DFT results

Compound	Space group	Theory	Result
Ta3O4N	P321, No. 150	DFT (r2SCAN)	volumetric mass density 10.87 g/cm^3; formation energy with respect to competing phases 53 meV/atom; cohesive energy per atom 7.47 eV/atom; density of states at the Fermi level 0.01 per eV per atom
BaLa2MoO6	P21, No. 4	DFT (r2SCAN)	volumetric mass density 6.52 g/cm^3; formation energy with respect to competing phases 113 meV/atom; cohesive energy per atom 6.31 eV/atom
VWCr2	Fm-3m, No. 225	DFT (r2SCAN)	volumetric mass density 10.68 g/cm^3; formation energy with respect to competing phases 91 meV/atom; cohesive energy per atom 4.85 eV/atom; density of states at the Fermi level 0.51 per eV per atom
CuVO3	R-3c, No. 167	DFT (r2SCAN)	volumetric mass density 5.65 g/cm^3; cohesive energy per atom 5.21 eV/atom; density of states at the Fermi level 0.356 per eV per atom
Gd3RuO6	Ia-3, No. 206	DFT (r2SCAN)	volumetric mass density 7.68 g/cm^3; formation energy with respect to competing phases 185 meV/atom; cohesive energy per atom 6.45 eV/atom
BaTi2PdAs4	Pbcm, No. 57	DFT (r2SCAN)	volumetric mass density 6.32 g/cm^3; formation energy with respect to competing phases 67 meV/atom; cohesive energy per atom 4.30 eV/atom; density of states at the Fermi level 0.39 per eV per atom
MnCrF7	C2221, No. 20	r2SCAN+U+rVV10	volumetric mass density 3.93 g/cm^3; formation energy with respect to competing phases 1 meV/atom
InGe3N3	Pm	DFT (r2SCAN)	volumetric mass density 5.74 g/cm^3; formation energy with respect to competing phases 69 meV/atom; cohesive energy per atom 4.11 eV/atom; density of states at the Fermi level 0.09 per eV per atom
Ca3Co2O5	P2/m, No. 10	r2SCAN+U	volumetric mass density 4.08 g/cm^3; formation energy with respect to competing phases 77 meV/atom
Mn3Pd5	Cmmm, No. 65	DFT (r2SCAN)	volumetric mass density 9.75 g/cm^3; formation energy with respect to competing phases 2 meV/atom; cohesive energy per atom 4.25 eV/atom; density of states at the Fermi level 0.29 per eV per atom
TlRuO4	I41/a, No. 88	DFT (r2SCAN)	volumetric mass density 5.97 g/cm^3; formation energy with respect to competing phases 95 meV/atom; cohesive energy per atom 4.15 eV/atom; density of states at the Fermi level 0.34 per eV per atom
AgTe2	Pa-3, No. 205	r2SCAN+rVV10	volumetric mass density 7.15 g/cm^3; cohesive energy per atom 2.76 eV/atom; density of states at the Fermi level 0.586 per eV per atom